Calculated properties

Formula; Case; Theory; Remark; Result
gaseous CoCp(NMe3); name: (cyclopentadienyl)(trimethylamine)cobalt; binary-encounter-Bethe (BEB) theory on Hartree-Fock orbitals with an ωB97M-V threshold; not checked against measurements; "total electron ionization cross section at 8 eV 0.508 Å²; total electron ionization cross section at 10 eV 1.47 Å²; total electron ionization cross section at 12 eV 2.43 Å²; total electron ionization cross section at 15 eV 4.31 Å²; total electron ionization cross section at 20 eV 8.88 Å²; total electron ionization cross section at 30 eV 16.4 Å²"
gaseous SiMe2(NMe2); name: (dimethylamido)dimethylsilicon; binary-encounter-Bethe (BEB) theory on G0W0 levels//ωB97X-D3(BJ); not checked against measurements; "total electron ionization cross section at 8 eV 0.238 Å²; total electron ionization cross section at 10 eV 0.738 Å²; total electron ionization cross section at 12 eV 1.47 Å²; total electron ionization cross section at 15 eV 3.27 Å²; total electron ionization cross section at 20 eV 7.61 Å²; total electron ionization cross section at 30 eV 13.7 Å²"
gaseous TaCl3; name: tantalum trichloride; binary-encounter-Bethe (BEB) theory on G0W0 levels//ωB97X-D3(BJ); "not checked against measurements; a ground state's spin is unsure; spin-contaminated"; "total electron ionization cross section at 8 eV 0.115 Å²; total electron ionization cross section at 10 eV 0.645 Å²; total electron ionization cross section at 12 eV 1.11 Å²; total electron ionization cross section at 15 eV 2.95 Å²; total electron ionization cross section at 20 eV 6.77 Å²; total electron ionization cross section at 30 eV 11.4 Å²"
gaseous IrCp(CO)(NMe3); name: carbonyl(cyclopentadienyl)(trimethylamine)iridium; binary-encounter-Bethe (BEB) theory on G0W0 levels//ωB97X-D3(BJ); not checked against measurements; "total electron ionization cross section at 8 eV 0.961 Å²; total electron ionization cross section at 10 eV 2.74 Å²; total electron ionization cross section at 12 eV 4.81 Å²; total electron ionization cross section at 15 eV 8.49 Å²; total electron ionization cross section at 20 eV 15.9 Å²; total electron ionization cross section at 30 eV 26.5 Å²"
gaseous SnMe(NMe2)3; name: tris(dimethylamido)(methyl)tin; binary-encounter-Bethe (BEB) theory on G0W0 levels//ωB97X-D3(BJ); not checked against measurements; "total electron ionization cross section at 8 eV 0.0422 Å²; total electron ionization cross section at 10 eV 1.04 Å²; total electron ionization cross section at 12 eV 2.37 Å²; total electron ionization cross section at 15 eV 5.53 Å²; total electron ionization cross section at 20 eV 13.1 Å²; total electron ionization cross section at 30 eV 23.9 Å²"
gaseous Si(NH2); name: amidosilicon; binary-encounter-Bethe (BEB) theory on G0W0 levels//ωB97X-D3(BJ); not checked against measurements; "total electron ionization cross section at 8 eV 0.264 Å²; total electron ionization cross section at 10 eV 0.770 Å²; total electron ionization cross section at 12 eV 1.42 Å²; total electron ionization cross section at 15 eV 2.53 Å²; total electron ionization cross section at 20 eV 4.02 Å²; total electron ionization cross section at 30 eV 5.83 Å²"
gaseous TaCl2(OEt); name: dichloro(ethoxo)tantalum; binary-encounter-Bethe (BEB) theory on G0W0 levels//ωB97X-D3(BJ); "not checked against measurements; spin-contaminated"; "total electron ionization cross section at 8 eV 0.502 Å²; total electron ionization cross section at 10 eV 1.22 Å²; total electron ionization cross section at 12 eV 1.81 Å²; total electron ionization cross section at 15 eV 4.11 Å²; total electron ionization cross section at 20 eV 8.52 Å²; total electron ionization cross section at 30 eV 14.4 Å²"
gaseous Si(OMe)2(OtBu); name: (tert-butoxo)dimethoxosilicon; binary-encounter-Bethe (BEB) theory on G0W0 levels//ωB97X-D3(BJ); not checked against measurements; "total electron ionization cross section at 8 eV 0.0290 Å²; total electron ionization cross section at 10 eV 0.261 Å²; total electron ionization cross section at 12 eV 0.787 Å²; total electron ionization cross section at 15 eV 2.97 Å²; total electron ionization cross section at 20 eV 8.47 Å²; total electron ionization cross section at 30 eV 16.8 Å²"
gaseous Zn(acac); name: (acetylacetonato)zinc; binary-encounter-Bethe (BEB) theory on G0W0 levels//ωB97X-D3(BJ); not checked against measurements; "total electron ionization cross section at 8 eV 0.0919 Å²; total electron ionization cross section at 10 eV 0.586 Å²; total electron ionization cross section at 12 eV 1.35 Å²; total electron ionization cross section at 15 eV 2.86 Å²; total electron ionization cross section at 20 eV 6.36 Å²; total electron ionization cross section at 30 eV 11.7 Å²"
gaseous Cr(C2H4)(CO)4; name: tetracarbonyl(ethylene)chromium; binary-encounter-Bethe (BEB) theory on G0W0 levels//ωB97X-D3(BJ); not checked against measurements; "total electron ionization cross section at 8 eV 0.0478 Å²; total electron ionization cross section at 10 eV 0.656 Å²; total electron ionization cross section at 12 eV 1.35 Å²; total electron ionization cross section at 15 eV 2.63 Å²; total electron ionization cross section at 20 eV 6.67 Å²; total electron ionization cross section at 30 eV 13.5 Å²"
gaseous TiCp(OH)2; name: (cyclopentadienyl)dihydroxotitanium; binary-encounter-Bethe (BEB) theory on G0W0 levels//ωB97X-D3(BJ); not checked against measurements; "total electron ionization cross section at 8 eV 0.0609 Å²; total electron ionization cross section at 10 eV 0.426 Å²; total electron ionization cross section at 12 eV 1.33 Å²; total electron ionization cross section at 15 eV 3.49 Å²; total electron ionization cross section at 20 eV 7.62 Å²; total electron ionization cross section at 30 eV 13.6 Å²"
gaseous FeH; name: iron monohydride; binary-encounter-Bethe (BEB) theory on Hartree-Fock orbitals with an ωB97M-V threshold; "not checked against measurements; Hartree-Fock's electronic state differs from DFT's, so it's rougher"; "total electron ionization cross section at 8 eV 0.123 Å²; total electron ionization cross section at 10 eV 0.775 Å²; total electron ionization cross section at 12 eV 1.34 Å²; total electron ionization cross section at 15 eV 2.11 Å²; total electron ionization cross section at 20 eV 3.11 Å²; total electron ionization cross section at 30 eV 4.21 Å²"
gaseous TaCl3I; name: trichloroiodotantalum; binary-encounter-Bethe (BEB) theory on G0W0 levels//ωB97X-D3(BJ); not checked against measurements; "total electron ionization cross section at 8 eV 0.0845 Å²; total electron ionization cross section at 10 eV 0.335 Å²; total electron ionization cross section at 12 eV 1.10 Å²; total electron ionization cross section at 15 eV 4.11 Å²; total electron ionization cross section at 20 eV 9.33 Å²; total electron ionization cross section at 30 eV 15.6 Å²"
gaseous Sn(NEtMe)4; name: tetrakis(ethylmethylamido)tin; binary-encounter-Bethe (BEB) theory on G0W0 levels//ωB97X-D3(BJ); not checked against measurements; "total electron ionization cross section at 8 eV 0.0494 Å²; total electron ionization cross section at 10 eV 1.40 Å²; total electron ionization cross section at 12 eV 3.07 Å²; total electron ionization cross section at 15 eV 8.06 Å²; total electron ionization cross section at 20 eV 19.4 Å²; total electron ionization cross section at 30 eV 35.7 Å²"
gaseous MnCp(CO)(SMe2); name: carbonyl(cyclopentadienyl)(dimethyl sulfide)manganese; binary-encounter-Bethe (BEB) theory on Hartree-Fock orbitals with an ωB97M-V threshold; not checked against measurements; "total electron ionization cross section at 8 eV 0.344 Å²; total electron ionization cross section at 10 eV 1.02 Å²; total electron ionization cross section at 12 eV 2.11 Å²; total electron ionization cross section at 15 eV 4.01 Å²; total electron ionization cross section at 20 eV 8.74 Å²; total electron ionization cross section at 30 eV 16.4 Å²"
gaseous Mo(OMe)3; name: trimethoxomolybdenum; binary-encounter-Bethe (BEB) theory on G0W0 levels//ωB97X-D3(BJ); not checked against measurements; "total electron ionization cross section at 8 eV 0.0270 Å²; total electron ionization cross section at 10 eV 0.496 Å²; total electron ionization cross section at 12 eV 1.47 Å²; total electron ionization cross section at 15 eV 3.45 Å²; total electron ionization cross section at 20 eV 7.77 Å²; total electron ionization cross section at 30 eV 13.9 Å²"
gaseous NbO(NH2)2; name: diamidooxoniobium; binary-encounter-Bethe (BEB) theory on G0W0 levels//ωB97X-D3(BJ); not checked against measurements; "total electron ionization cross section at 8 eV 0.0857 Å²; total electron ionization cross section at 10 eV 0.354 Å²; total electron ionization cross section at 12 eV 1.05 Å²; total electron ionization cross section at 15 eV 2.67 Å²; total electron ionization cross section at 20 eV 5.35 Å²; total electron ionization cross section at 30 eV 8.89 Å²"
gaseous Nb(NH2)2; name: diamidoniobium; binary-encounter-Bethe (BEB) theory on G0W0 levels//ωB97X-D3(BJ); not checked against measurements; "total electron ionization cross section at 8 eV 0.555 Å²; total electron ionization cross section at 10 eV 1.54 Å²; total electron ionization cross section at 12 eV 2.81 Å²; total electron ionization cross section at 15 eV 4.64 Å²; total electron ionization cross section at 20 eV 7.27 Å²; total electron ionization cross section at 30 eV 10.4 Å²"
gaseous W(NtBu)2(NMe2)2; name: bis(tert-butylimido)bis(dimethylamido)tungsten (BTBMW); binary-encounter-Bethe (BEB) theory on G0W0 levels//ωB97X-D3(BJ); not checked against measurements; "total electron ionization cross section at 8 eV 0.120 Å²; total electron ionization cross section at 10 eV 1.32 Å²; total electron ionization cross section at 12 eV 3.21 Å²; total electron ionization cross section at 15 eV 8.59 Å²; total electron ionization cross section at 20 eV 20.4 Å²; total electron ionization cross section at 30 eV 36.9 Å²"
gaseous Hf(NMe2)3(SMe); name: tris(dimethylamido)(methanethiolato)hafnium; binary-encounter-Bethe (BEB) theory on Hartree-Fock orbitals with an ωB97M-V threshold; not checked against measurements; "total electron ionization cross section at 8 eV 0.0275 Å²; total electron ionization cross section at 10 eV 0.786 Å²; total electron ionization cross section at 12 eV 2.43 Å²; total electron ionization cross section at 15 eV 5.51 Å²; total electron ionization cross section at 20 eV 12.6 Å²; total electron ionization cross section at 30 eV 23.2 Å²"
gaseous Y(allyl)3; name: tris(allyl)yttrium; binary-encounter-Bethe (BEB) theory on Hartree-Fock orbitals with an ωB97M-V threshold; not checked against measurements; "total electron ionization cross section at 8 eV 0.124 Å²; total electron ionization cross section at 10 eV 1.58 Å²; total electron ionization cross section at 12 eV 3.03 Å²; total electron ionization cross section at 15 eV 5.75 Å²; total electron ionization cross section at 20 eV 11.2 Å²; total electron ionization cross section at 30 eV 19.2 Å²"
gaseous Rh(NMe2)3; name: tris(dimethylamido)rhodium; binary-encounter-Bethe (BEB) theory on G0W0 levels//ωB97X-D3(BJ); not checked against measurements; "total electron ionization cross section at 8 eV 0.362 Å²; total electron ionization cross section at 10 eV 2.06 Å²; total electron ionization cross section at 12 eV 3.88 Å²; total electron ionization cross section at 15 eV 7.46 Å²; total electron ionization cross section at 20 eV 15.0 Å²; total electron ionization cross section at 30 eV 25.4 Å²"
gaseous NbO(OMe); name: methoxooxoniobium; binary-encounter-Bethe (BEB) theory on Hartree-Fock orbitals with an ωB97M-V threshold; not checked against measurements; "total electron ionization cross section at 8 eV 0.0906 Å²; total electron ionization cross section at 10 eV 0.592 Å²; total electron ionization cross section at 12 eV 1.04 Å²"
gaseous Re(NMe2); name: (dimethylamido)rhenium; binary-encounter-Bethe (BEB) theory on G0W0 levels//ωB97X-D3(BJ); not checked against measurements; "total electron ionization cross section at 8 eV 0.539 Å²; total electron ionization cross section at 10 eV 1.72 Å²; total electron ionization cross section at 12 eV 3.14 Å²; total electron ionization cross section at 15 eV 5.24 Å²; total electron ionization cross section at 20 eV 8.70 Å²; total electron ionization cross section at 30 eV 13.1 Å²"